DFT results

Formula; System; Functional; Remark; Energy of the conduction valley at 0.33 of the way from Γ to Z relative to the band edge (undoped host) [eV]; Change on doping in the energy of the conduction valley at 0.33 of the way from Γ to Z relative to the band edge [eV]
gallium-doped Si3Ge (P-4m2) containing 7.5×10²⁰ cm⁻³ of substitutional Ga_Si (2.08% of that sublattice); ordered alloy, periodic array of neutral dopants, site beside 2 Si and 2 Ge, at the undoped r2SCAN lattice, site symmetry mm2, no spin-orbit coupling; LAK on r2SCAN geometries; "not checked against measurements; another form is close in energy, and other methods may prefer it"; 0.156; 0.001